r2SCAN run on AlSc2In (space group P4/mmm) finished: calculated band gap = 0.00 eV